Computed values

DFT-PBEsol run on ordered Cs0.5K0.5MgSb0.25P0.75 in I4mm finished: lowest zone-centre optic mode frequency (negative when imaginary) = 46.72 1/cm, ε∞ (isotropic average) = 6.842, directionally averaged long-wavelength refractive index = 2.616
BEEF-vdW run on Ca2Cd2SiGe in Imma (remark: doubtful: it includes the strain energy of another functional's geometry) finished: ΔH_mix relative to CaCdGe (P4/nmm) and CaCdSi (P4/nmm) = 0.836 meV/atom
DFT-PBEsol run on CsK2BiF6 in R3 finished: C33 = 24.54 GPa, C44 = 9.54 GPa, ν_VRH = 0.341, polycrystalline longitudinal elastic wave velocity vl = 2.991 km/s, polycrystalline transverse sound velocity = 1.471 km/s, Debye temperature (elastic) = 176.0 K
PET-MAD-S 1.6 (machine-learned potential) run on ordered Al0.25In0.75P0.75Sb0.25 in Pm, under uniaxial strain of +2.4% in the [100] direction (remark: without LO-TO splitting) finished: ω_max(Γ) = 407 1/cm
DFT-PBEsol run on ordered CuGeS0.5Te1.5 in R3m (remark: doubtful) finished: density of electronic states g(E) within roughly 0.2 eV on either side of the Fermi level = 0.495 states/eV per atom
DFT (LDA) run on ordered AlP0.5As0.25Sb0.25 in R3m, biaxial ε∥ = +1.5%, (0001) plane finished: cell volume per atom = 23.1 Å3/atom
DFT (LDA) run on MnAu2Ga in Fm-3m, under uniaxial strain of +2.4% in the [110] direction finished: density of electronic states g(E) within roughly 0.2 eV on either side of the Fermi level = 0.430 states/eV per atom, Fermi-surface average of vF = 7.238 10⁵ m/s, near-EF spin polarization = -15.52 %, largest local magnetic moment (spin contribution) = 3.679 Bohr magnetons
HISS run on Nb2Ru in I4/mcm finished: density of electronic states g(E) within roughly 0.2 eV on either side of the Fermi level = 0.614 states/eV per atom